Calculated properties

[r2SCAN+rVV10] LaBiOSe2 [P4/nmm, no. 129]: layer height h from lowest to highest nucleus = 11.71 Å, lattice strain on going from bulk to free-standing monolayer = -0.4 %, bulk layer spacing d = 14.64 Å, distance of closest approach between atoms of different layers = 3.44 Å
[r2SCAN+rVV10] Hf2SbSe6 [C2/m, no. 12]: layer height h from lowest to highest nucleus = 3.17 Å, lattice strain on going from bulk to free-standing monolayer = 0.0 %, bulk layer spacing d = 6.31 Å, distance of closest approach between atoms of different layers = 3.61 Å
[r2SCAN+rVV10] Cu2P8Se3Br2 [Pbcm, no. 57]: layer height h from lowest to highest nucleus = 8.14 Å, bulk layer spacing d = 8.74 Å, distance of closest approach between atoms of different layers = 3.38 Å
[r2SCAN+rVV10] NiPdS4 [C2/c, no. 15]: layer height h from lowest to highest nucleus = 1.38 Å, bulk layer spacing d = 3.63 Å, distance of closest approach between atoms of different layers = 3.18 Å